formula; case; functional; remark; fracture-surface segregation energy of an interstitial solute relative to bulk NiSi2, solute on the NiSi2 side (negative if bound) [eV]
interstitial F in the coincidence interface between Ta-terminated WC-type TaN(0001) and Si-terminated NiSi2(111); one solute atom per 0.88 nm², with TaN strained -1% and -1% to fit a 7:12 surface-cell match at 10.9° rotation; DFT (r2SCAN); "not checked against measurements; an idealized interface, with no sites tried inside the TaN; the host has moments that may be an artifact; the conductor would break within itself first"; -4.14